Computed values

(111) face of bare nickel, ordered monolayer of C6H6O (R-OH → RO* + ½ H2, R = phenyl), coverage 3.85 molecules nm⁻², 2 per surface cell / BEEF-vdW on rev-vdW-DF2 geometries (remark: this kind of calculation missed its lab check; such changes were mostly too negative; a ring has leant over, and binds through its carbons) / work function change upon coating -1.24 eV
bare Ta(110), ordered monolayer of the thiol C12H23F3S (R-SH → RS* + ½ H2, R = 12,12,12-trifluorododecyl), 3.72 molecules per nm², 2 per cell / BEEF-vdW on rev-vdW-DF2 geometries (remark: this kind of calculation missed its lab check; such changes were mostly too negative) / work function change upon coating -1.09 eV
bare hexagonal La2O3(0001), ordered monolayer of the amine C10H6F17N (R-NH2 → RNH2*, R = 1H,1H,2H,2H-perfluorodecyl), 2.99 molecules per nm², 2 per cell / r2SCAN+rVV10 on rev-vdW-DF2 geometries (remark: this kind of calculation missed its lab check; such changes were mostly too negative) / ΔΦ (vacuum level shift, no band bending) -0.18 eV
hydroxylated α-Al2O3(1-102), with 4.1 terminal OH and 4.1 bridging OH per nm², ordered monolayer of the aminosilane C22H49NSi (O-H* + R-SiMe2(NMe2) → O-SiMe2R* + HNMe2, R = octadecyl), 2.05 molecules per nm², 1 per cell / optB88-vdW on rev-vdW-DF2 geometries (remark: this kind of calculation missed its lab check; such changes were mostly too negative) / ΔΦ (vacuum level shift, no band bending) 0.09 eV
(111) face of bare platinum, ordered monolayer of the phosphonic acid C11H23O3P (R-PO(OH)2 → RPO3H* + ½ H2, R = undec-10-enyl), coverage 3.75 molecules nm⁻², 1 per surface cell / rev-vdW-DF2 (remark: this kind of calculation missed its lab check; such changes were mostly too negative) / work function change upon coating -1.62 eV
clean (001) surface of tetragonal, β-Mo2N-structured W2N, ordered monolayer of the carboxylic acid C5H10O2 (R-COOH → RCOO* + ½ H2, R = butyl), coverage 5.46 molecules nm⁻², 1 per surface cell / rev-vdW-DF2 (remark: this kind of calculation missed its lab check; such changes were mostly too negative) / work function change upon coating -1.58 eV
clean AlN(10-10) surface, ordered monolayer of the carboxylic acid C9H18O2 (R-COOH → RCOO* + H*, R = octyl, H* on a surface anion), coverage 3.24 molecules nm⁻², 1 per surface cell / BEEF-vdW on rev-vdW-DF2 geometries (remark: this kind of calculation missed its lab check; such changes were mostly too negative) / ΔΦ (vacuum level shift, no band bending) -1.46 eV
(0001) face of bare cobalt, ordered monolayer of the carboxylic acid C11H5F17O2 (R-COOH → RCOO* + ½ H2, R = 1H,1H,2H,2H-perfluorodecyl), coverage 3.81 molecules nm⁻², 2 per surface cell / rev-vdW-DF2 (remark: this kind of calculation missed its lab check; such changes were mostly too negative) / work function change upon coating 0.66 eV
H/Si(110) (1 ML, on-top sites), ordered monolayer of the alkene C12H7F17 (Si-H* + R-CH=CH2 → Si-CH2CH2R*, R = 1H,1H,2H,2H-perfluorodecyl), coverage 3.19 molecules nm⁻², 2 per surface cell / r2SCAN+rVV10 on rev-vdW-DF2 geometries (remark: this kind of calculation missed its lab check; such changes were mostly too negative) / ΔΦ (vacuum level shift, no band bending) 0.62 eV
bare tetragonal SrTiO3(001), SrO-ended, ordered monolayer of the amine C8H19N (R-NH2 → RNH2*, R = octyl), 4.95 molecules per nm², 3 per cell / optB88-vdW on rev-vdW-DF2 geometries (remark: this kind of calculation missed its lab check; such changes were mostly too negative) / ΔΦ (vacuum level shift, no band bending) -0.53 eV
bare rutile GeO2(110), ordered monolayer of the phosphonic acid C18H39O3P (R-PO(OH)2 → RPO3H* + H*, R = octadecyl, H* on a surface anion), 4.2 molecules per nm², 3 per cell / r2SCAN+rVV10 on rev-vdW-DF2 geometries (remark: this kind of calculation missed its lab check; sensitive to the slab's thickness; such changes were mostly too negative; not every molecule is bonded to the surface; protons moved, so the layer isn't quite the equation's product) / ΔΦ (vacuum level shift, no band bending) -2.76 eV
bare monoclinic ZrO2(001), ordered monolayer of the amine C4H11N (R-NH2 → RNH2*, R = butyl), 3.73 molecules per nm², 1 per cell / BEEF-vdW on rev-vdW-DF2 geometries (remark: this kind of calculation missed its lab check; such changes were mostly too negative; the surface may rebuild to a lower form) / ΔΦ (vacuum level shift, no band bending) -2.34 eV